Calculated properties

When Sn2S2SeTe (P21/m) is calculated with PET-OMat-S (machine-learned potential) (remark: doubtful: it relaxed to a cell whose proportions differ from the given one's by over 8%), the energy of formation is -0.3 eV per atom.
When W6TaHfS12Se4 (#44) is calculated with r2SCAN+D3(BJ) (remark: doubtful: it includes the strain energy of another functional's geometry), the energy of formation is -0.9 eV per atom.
We ran mBEEF on B4NP2As (Pmm2) and found that its energy of formation is -0.2 eV per atom.
When ZrO2 (#152) is calculated with TPSS (remark: doubtful: it includes the strain energy of another functional's geometry), the energy of formation is -3.2 eV per atom. Experimentally, ZrO2 (α, monoclinic, P21/c) has a formation enthalpy of -263.04 kcal/mol (single crystal, 298.15 K).
When NiSc4 (#87) is calculated with r2SCAN, the energy of formation is -0.2 eV per atom.
We ran HSE06 on Al4Ag2PtRu (#99) and found that its energy of formation is -0.6 eV per atom.
When AlS2 (P-1) is calculated with rev-vdW-DF2, the energy of formation is -0.9 eV per atom.
When Cu2YMg (#194) is calculated with r2SCAN, the energy of formation is -0.2 eV per atom.